DFT results

1. α-quartz SiO<sub>2</sub> (P3<sub>2</sub>21), aluminum-nitrogen pair (Al<sub>Si</sub>–N<sub>O</sub>), ground-state structure at each charge state q: HSE06 (remark: the supercell may bias an open shell's anisotropy; depends on the cell's size; not checked against measurements) dE_f/dε_∥ ((001) biaxial strain, tension positive, charge state +1, E<sub>F</sub> = E<sub>VBM</sub>) -26 meV/%, rate of change of the formation energy with uniaxial-stress tensile strain along [100], q = +1, Fermi energy at the valence band edge, lowest value over orientations -100 meV/%, maximum strain derivative of the defect formation energy over orientations, uniaxial tension along [100], charge state +1, Fermi level at the VBM 80 meV/%